At the MACE-MPA-0 (machine-learned potential) level, a neutral vacancy on the Nb sublattice in perovskite-type rubidium niobate [Amm2] (30-atom cell, μ_i = μ_i(pure element)) shows a formation enthalpy of 11.97 eV.
According to PET-OMat-S (machine-learned potential), a neutral vacancy on the B sublattice (site 2 of 2) in AlBN2 [P3m1] (biaxially strained by -2% in the (0001) plane (ordered-cell indices), supercell of 32 atoms, chemical potentials of the pure elements) has a formation enthalpy of 6.76 eV.
At the PW91 level, a neutral Hg vacancy in KHgSb [P63/mmc] (24-atom cell, from the pure elements) (remark: doubtful: it includes the strain energy of another functional's geometry) shows a formation enthalpy of 1.04 eV.
According to rVV10, a neutral Te-on-Ge antisite (site 1 of 2) in GeBiSbTe4 [C2/m] (42-atom cell, μ_i = μ_i(pure element)) has a formation enthalpy of 0.97 eV.
At the PET-MAD-S 1.6 (machine-learned potential) level, a neutral W-on-Mo antisite (site 2 of 2) in NbWMo2S8 [P3m1] (36-atom cell, from the pure elements) (remark: doubtful: it includes the strain energy of another functional's geometry) shows a formation enthalpy of 0.20 eV.
At the revPBE level, a neutral native P interstitial in Ga10AlInP10As2 [P1] (24-atom cell, μ_i = μ_i(pure element)) (remark: doubtful: it includes the strain energy of another functional's geometry) shows a formation enthalpy of 2.94 eV.
According to SCAN, a neutral H interstitial in L-SbOF [Pnma] (24-atom cell, from the pure elements) (remark: doubtful: it includes the strain energy of another functional's geometry) has a formation enthalpy of 1.49 eV.
According to r2SCAN, a neutral vacancy on the S sublattice (4-fold site) in a sheet of TiS3 (titanium trisulfide) (S-rich environment, 32 atoms per supercell) has a formation enthalpy of 2.67 eV.